Simulation summary

When LiCu2TaSe4 [P-42m] (temperature: 300) is calculated with Boltzmann equation in PET-MAD, on a structure that the potential relaxed and DFT didn't, the isotropic average of the lattice thermal conductivity κ_l at 300 K from MLP-based BTE calculations is 4.79 W/m-K, the lattice thermal conductivity along the most conductive direction at 300 K from the Boltzmann transport equation with a machine-learned potential is 6.01 W/m-K, the lattice thermal conductivity along the least conductive direction at 300 K (BTE, machine-learned potential) is 2.34 W/m-K, the κ_ph anisotropy ratio (max/min, 300 K, MLFF + BTE) is 2.57, the directionally averaged lattice thermal conductivity κ_L of the isotopically pure crystal at 300 K from the phonon BTE with an ML potential is 4.85 W/m-K and the average phonon linewidth as a percentage of frequency at 300 K from a BTE calculation with a machine learning potential (MLP) is 2.46 %.
When Mo4SiO8 [F-43m] is calculated with r2SCAN, the net magnetization is 0.00 Bohr magnetons per atom.
When BiRbO3 [Pm-3m] (compare: structure) is calculated with RPBE, the RPBE equilibrium volume is 16.80 Å^3/atom and the RPBE formation energy is -0.850 eV atom⁻¹.
We ran r2SCAN+rVV10 on the (221) facet of Ir3ScB [Pm-3m] and found that its surface energy γ is 2.63 J m⁻².